Calculations on the ligand transfer F* + Zn(C2H5)2 → C2H5* + ZnF(C2H5), which hands C2H5 to a top Zn atom (originally bonded to 4 F and 1 O) on fluorine-passivated wurtzite ZnO(10-10) with 11.9 fluorine atoms per nm² (1.34 nm² supercell) with rev-vdW-DF2//r²SCAN+rVV10 (remark: r2SCAN+rVV10 missed its lab check on barriers; a more strongly bound state lies off this path; its electronic state is in doubt; other bonds change too; the saddle may be that of another motion; the surface is metastable, as it has a lower form) yield an overall barrier (largest rise from any state to a later one, desorption included) of 0.73 eV. With ωB97M-V/SMD//B3LYP-D4, we obtain for the second transition state in the aqueous oxidation of the Si-C bond of SiF3-CH2SiH3 (a cluster model of SiC or SiCO) by HO2⁻ (3 further explicit waters, etchant at 1 mol/L, multistep oxidation; at this point: Si-O forms) a Si-C Wiberg bond order (bond to the leaving group) of 0.73, an intrinsic atomic orbital charge on the central Si of 1.87 e, an intrinsic atomic orbital charge on the leaving C of -1.10 e and a Si-O Wiberg bond order (forming bond) of 0.12. With LDA, we obtain for perovskite SrTiO3 with 4 Ba for Sr in 8 formula units (one quasi-random cell, (110) film at -2% biaxial strain, space group Ama2) (remark: not checked against measurements; for one orientation of the dopants) a computed band gap of 1.85 eV. With harmonic transition-state theory on optB88-vdW//rev-vdW-DF2, we obtain for the surface reaction Ir(cyclo[CCHCHCHCH])(C2H4)2_ads → Ir(C2H4)2_ads + cyclo[CCHCHCHCH]_ads on Ir(211) (remark: the same calculation in rev-vdW-DF2 missed its lab check on barriers; an adsorbate's ring lies on the surface, and has nearly left its metal; the barrier may be too low, as DFT didn't follow the whole path) a log10 of the forward rate constant in s⁻¹ (200 °C) of 5.7, a log10 of the forward rate constant in s⁻¹ (300 °C) of 6.8 and a log10 of the forward rate constant in s⁻¹ (400 °C) of 7.7. Calculations on the aqueous oxidation of the Si-H bond of Si(GeH3)3-H (a SiGe cluster model) by H2O2 with NH3 (3 extra explicit H2O, preassociated etchant at 1 mol/L, multistep oxidation) with B3LYP-D4/C-PCM (remark: this method missed its lab check) yield a Gibbs energy rise at 25 °C (between the two points that set ωB97M-V's barrier) of 111.0 kJ/mol. Calculations on thermal ALD of Ru on the Ru(10-11) surface from cyclopentadienyl ethyl(dicarbonyl)ruthenium and O3 (doses: 10 Pa for 2 s then 100 Pa for 10 s, with 5 s purges) with a mean-field microkinetic model on rev-vdW-DF2 (worse than guessing on published processes) (remark: this model missed its lab check; the model has no sink for the precursor's carbon, so any that stays limits growth; no sign that the precursor is stable; saturation is unsure, as dense layers rebuild the surface; rests on which adsorbates are assumed to crowd each other; the precursor may go on decomposing, so the real window may end far lower; the film may be impure) yield a highest temperature of the ALD window (scanned from 50 to 400 °C) of 400 °C. With RPBE on r²SCAN geometries, we obtain for a Fe-for-Zr substitution in ZrSi2 (zirconium silicide) in Cmcm (remark: not checked against measurements; may not be converged with the cell's size) a solution energy (against bulk Fe and bulk Zr) of 3.09 eV. With r²SCAN, we obtain for an O atom (bonded to 2 Ga and 1 Zn; 3.53 Å from the defect) at interstitial H (charge -1; as a hydroxyl; nearest metals Ga at 2.4 Å, Ga at 2.5 Å, Ga at 2.9 Å, Ga at 3.0 Å and Ga at 3.2 Å) in amorphous Ga-Zn oxide (Ga:Zn = 5:1) (remark: not checked against measurements; a learned potential made the glass; metals trap two of the electrons; includes a lasting rearrangement of the glass; without the cell's charged background, about 0.2 eV higher per unit of positive charge; with the core hole its sign may differ) an initial-state O 1s binding-energy shift (relative to its element's mean in the defect-free film) of -0.15 eV and an initial-state O 1s binding-energy shift (relative to the same atom without the defect) of 0.07 eV. Calculations on an antiparallel bilayer of GaSe-type GaTe sliding from AbbA BaaB to AbbA CbbC stacking (bottom-up stacking notation, uppercase anions) with optB86b-vdW (remark: not checked against measurements) yield a lattice constant (fixed at the lone layer's) of 4.083 Å. Calculations on a surface O atom (bonded to 3 Cu, and to Si of the adsorbate; 0.2 Å above the adsorbate-free surface's top heavy atom) beside reacted Si2Cl6 (split into Cl4Si2 (on Cu and O) and 2 × Cl (on Cu)) on bare Cu2O(111) (coverage 0.81 per nm²) with HSE06 ΔSCF on r²SCAN+rVV10 geometries (remark: its lab check passed, but had no case like this; another termination may be more stable; the surface is metastable, as it has a lower form; other products may be lower) yield a core-level O 1s binding energy (from the vacuum level of the adsorbate-free surface, calibrated to one measured line) of 536.61 eV and a core-level O 1s binding-energy shift (relative to the substrate's own line) of 0.93 eV. Calculations on the aqueous reaction HF + H5FO9Si6 (SMILES F[Si]12O[SiH]3O[SiH]4O[SiH](O3)O[SiH](O[SiH](O4)O1)O2) → H6F2O9Si6 (SMILES O[SiH]1O[SiH]2O[SiH](O1)O[SiH]1O[SiH](O2)O[Si](F)(F)O1) (pure water as a continuum only, non-dissociated solutes at 1 mol/L) with r²SCAN-D4/SMD//B3LYP-D4 (remark: checked against only a few measurements; the continuum hydrates HF too weakly) yield a Gibbs energy of reaction at 25 °C of -17.9 kJ/mol. Calculations on the band of the symmetric Si-Cl stretch of Cl bonded to Si (one mode per cell) at the reacting site before the step O-SiHCl2* + H2O → O-SiHCl(OH)* + HCl (earlier: SiHCl3 binds at O-H and loses Cl as HCl) on a-SiO2 terminated by OH at an areal density of 4.1 nm⁻² (1.5 nm² surface cell) with PBEsol (remark: not checked against measurements; one small patch, and a learned potential made the glass; less sure, as it couples to atoms that were held) yield an infrared intensity (per cell, field normal to the surface) of 0.2 km/mol. With binary-encounter-Bethe (BEB) theory on G0W0 levels//ωB97X-D3(BJ), we obtain for gaseous i-Si4H10 (name: isotetrasilane) (remark: this method missed its lab check) a peak total electron-impact ionization cross section of 18.4 Å². Calculations on a vanadium-for-Al substitution in rhombohedral perovskite LaAlO3 (most stable configuration of each charge state) with DD-r²SCAN (remark: rough, as the host's stress is far from linear; the supercell may bias an open shell's anisotropy; not checked against measurements) yield a slope of the formation energy with tensile biaxial strain in the (001) plane (charge 0) of -156 meV/%, a slope of the formation energy with tensile strain under uniaxial stress along [100] (charge 0, minimum over orientations) of -37 meV/% and a slope of the formation energy with tensile strain under uniaxial stress along [100] (charge 0, maximum over orientations) of -36 meV/%. Calculations on a Mg-for-Al substitution adjacent to a Hf-for-Al substitution in theta-Al2O3 (charge +1, spin 1/2, on the Al site with 6 O at a mean 1.93 Å and the Al site with 6 O at a mean 1.93 Å, about C1 symmetry, nucleus: Hf with 6 O at 1.96 to 2.16 Å, part of the defect, 4.69 Å from the atom with the most spin) with HSE06 (remark: HSE06, which gave the structure, may spread the hole too far) yield a net spin on the atom (in its Voronoi cell) of 0.000 electrons. Calculations on a Si vacancy near the SiO2 interface on both polar faces of 4H-SiC (model 4) (6.4 Å into the 4H-SiC from interface 2, the C face, (000-1), of 4H-SiC against SiO2, at a site bonded to 4 C, Fermi level at the VBM of 4H-SiC, against Si) with r²SCAN (remark: one site in one model; the defect moves or rebonds away from this site; not checked against measurements) yield a formation energy (charge +2) of 4.85 eV and a formation energy (charge +1) of 5.72 eV. Calculations on the recoil ejection of InBr from the surface of reconstructed OH-terminated amorphous InGaZnO4 surface after OH-to-Br exchange at 6.9 nm⁻² (8.896 eV recoil of InBr as a whole along the outward surface normal, 3 In-O and 2 In-Br bonds to the surface, In 1.83 Å below the highest atom, 1.16 nm² cell, 0 K, single trajectory, departing fragment = kicked atoms plus any ligands still attached, minus any atoms that broke away) with r²SCAN molecular dynamics (remark: a learned potential made the glass) yield a rise of the departing fragment (at 20.04 fs) of 0.58 Å, a rise of the departing fragment (at 38.04 fs) of 1.05 Å, a rise of the departing fragment (at 59.04 fs) of 1.53 Å, a rise of the departing fragment (at 83.04 fs) of 2.00 Å, a rise of the departing fragment (at 116.04 fs) of 2.54 Å and a rise of the departing fragment (at 152.04 fs) of 3.02 Å. Calculations on a Cd-for-In substitution in bixbyite In2O3 (charge 0, spin 1/2, on the In site with 6 O at a mean 2.19 Å, about C2 symmetry, nucleus: O with 3 In at 2.15 to 2.20 Å and 1 Cd at 2.25 Å, 2.82 Å from the atom with the most spin, mean of 2 alike) with HSE06 yield an isotropic ¹⁷O hyperfine coupling a of -18.8 MHz, an axial ¹⁷O hyperfine coupling b (A∥ = a + 2b) of -25.5 MHz, a quadrupole coupling eQVzz/h of ¹⁷O of -0.81 MHz, a field-gradient asymmetry η of 0.78, a net spin on the atom (in its Voronoi cell) of 0.156 electrons and a net s spin on the atom (in its PAW sphere) of 0.004 electrons. Calculations on a Ga atom (bonded to 4 O; 3.76 Å from the defect) at interstitial H (charge -1; as a hydroxyl; nearest metals Zn at 2.4 Å, Zn at 2.4 Å, Zn at 2.7 Å, Zn at 2.9 Å and Ga at 3.3 Å) in gallium zinc oxide (amorphous, 1 Ga per 2 Zn) with r²SCAN (remark: not checked against measurements; a learned potential made the glass; metals trap two of the electrons, and in HSE06 such forms are almost never as stable as charge +1; includes a lasting rearrangement of the glass; without the cell's charged background, about 0.2 eV higher per unit of positive charge; with the core hole its sign may differ) yield an initial-state Ga 1s binding-energy shift (relative to its element's mean in the defect-free film) of 0.21 eV and an initial-state Ga 1s binding-energy shift (relative to the same atom without the defect) of 0.22 eV. With RPBE at r²SCAN's lattice, we obtain for an Y-for-Hf substitution adjacent to a F-for-O substitution in hafnon (HfSiO4) (Cs-symmetric defect, net charge 0) a bond length F-Si (at the defect) of 1.662 Å. Calculations on an O atom (bonded to 2 Si at 1.62 to 1.63 Å with an angle of 129°; 4.1 Å from the defect's centre; 2.1 Å into the amorphous SiO2 from the interface) at an O dangling bond (backed by one Si) with added CH3 (charge 0; 4.8 Å into the amorphous SiO2 from the interface) in a stack of SiO2 on (001) silicon with r²SCAN ΔSCF on HSE06 geometries (remark: atoms' shifts narrowly missed their lab check; one small model of the interface) yield a core-level O 1s binding-energy shift (relative to the mean line inside the amorphous SiO2 without the defect) of -0.61 eV. With HSE06, we obtain for substitutional Sn on the Ga site plus added F near the a-SiO2/a-InGaZnO4 heterointerface (interface model 2) (distance from interface 1 into the amorphous InGaZnO4: 2.5 Å) (remark: one site in one model; includes a wider rearrangement of the stack; not checked against measurements) a binding energy (positive if bound) relative to interstitial F 7.0 Å into the amorphous InGaZnO4 (Fermi level at the VBM of amorphous InGaZnO4) of 1.36 eV. With r²SCAN, we obtain for an O atom (bonded to 3 In; 3.47 Å from the defect) at an O vacancy with one H 2.4 Å away (charge -1; as H on metal; the missing O was bonded to 1 In and 2 Ga; the metals nearest to the vacant site are Ga at 1.3 Å, In at 1.9 Å, Ga at 2.2 Å, Ga at 3.6 Å and In at 3.6 Å) in indium gallium oxide (amorphous, 1 In per 1 Ga) (remark: such values missed their lab check; a learned potential made the glass; metals trap two of the electrons, and in HSE06 such forms are almost never as stable as charge +1) a quadrupole coupling C_Q of ¹⁷O of 5.10 MHz and a field-gradient asymmetry η of 0.37. With r²SCAN+rVV10, we obtain for wurtzite GaN with 8.33% Li and 16.7% Hf on the cation sublattice (unstressed, one Ga36Hf8Li4N48 SQS, uniform polarity inversion across the flat-layer hexagonal state) (remark: this method missed its lab check; real films switch at far lower fields) an intrinsic coercive field from the path's steepest slope (forward) of 22.6 MV/cm and an intrinsic coercive field from the path's steepest slope (backward) of 24.3 MV/cm. With HISS, we obtain for interstitial O near the interface of SiO2 on Si0.5Ge0.5(001) strained to Si (0.8 Å into the Si0.5Ge0.5 from interface 2, bonded to 2 Si at charge 0, bonded to 2 Si at charge -2) (remark: one site in one model; a metastable level in HSE06; the defect moves or rebonds away from this site; its depth differs with its charge; the same calculation in HSE06 missed its lab check) a transition level above valence band of Si0.5Ge0.5 (-1/-2) of 0.96 eV. With HSE06, we obtain for interstitial Mn in α-As2Se3 (remark: a lower state may be missing; less sure for a partly filled d or f shell; a charge may not be stable; this method missed its lab check) a transition level above valence band (0/-1) of 1.68 eV, a transition level below conduction band (0/-1) of 0.35 eV, a transition level above valence band (-1/-2) of 1.73 eV, a transition level below conduction band (-1/-2) of 0.31 eV, a transition level above valence band (-2/-3) of 1.97 eV and a transition level below conduction band (-2/-3) of 0.06 eV. Calculations on tetragonal P42/nmc HfO2 co-doped with Al on 6.25% of cation sites and H on 3.12% of anion sites (zero pressure, one Hf30Al2O62H2 SQS) with r²SCAN+rVV10 (remark: the tetragonal cell is distorted, and is tetragonal only on average) yield an effective coordination number of H of 2.6 and a mean bond length of H of 2.075 Å. Calculations on interstitial O next to a vacancy of Al in Al2Ca in Fd-3m with PBEsol (remark: not checked against measurements) yield a formation energy relative to that of O's most stable site (extreme Al-rich limit, where a native defect costs no energy) of 1.50 eV, a formation energy relative to that of O's most stable site (extreme Ca-rich limit, where a native defect costs no energy) of 0.50 eV and a formation energy relative to that of O's most stable site (chemical potentials midway between their two extremes) of 1.00 eV. With DD-RSH-CAM, we obtain for a C-for-Ga substitution in GaAl3P4 (gallium aluminum phosphide) in P-43m (alloy with ordered site occupancies) (remark: a charge may not be stable; this method missed its lab check) a transition level above valence band (+1/0) of 1.79 eV, a transition level below conduction band (+1/0) of 0.67 eV, a transition level above valence band (0/-1) of 1.93 eV and a transition level below conduction band (0/-1) of 0.53 eV. Calculations on the reaction SiCl3* → SiCl2* + Cl* (further dissociation; following Si2Cl6 → SiCl3* + SiCl3*; the grafted Si is bonded to no atom of the surface; SiCl3 = trichlorosilyl) on clean TiN(100) (1.16 nm² supercell) with RPBE//r²SCAN+rVV10 (remark: not checked against measurements; its electronic state is in doubt) yield a reaction energy of 0.44 eV. Calculations on Si3H8* dissociation into SiH3SiH2SiH2* and H* on Si-terminated NbSi2(10-12) with 16.3 preadsorbed F atoms per nm² (supercell area of 1.53 nm²) with optB88-vdW//rev-vdW-DF2 (remark: the same calculation in rev-vdW-DF2 missed its lab check on clean surfaces' barriers; the surface itself rearranges; the layer rearranges into a lower form than its reference; it may split as it lands; the layer has a lower arrangement that the search missed; the barrier may be far too high, as the path may not begin at the reactant's lowest pose; counts from the reactant's rearranged layer; the top may be too high, as its layer is in a higher form than the reactant's; may include a further rebuilding of the surface) yield an activation barrier from the adsorbed reactant of 2.18 eV. Calculations on interstitial P in Ti in P63/mmc (energetically preferred site, P with 6 neighboring Ti) with r²SCAN yield a vibrational energy ħω of P in the fixed host (lowest of three modes) of 47 meV, a vibrational energy ħω of P in the fixed host (middle of three modes) of 47 meV and a vibrational energy ħω of P in the fixed host (highest of three modes) of 52 meV.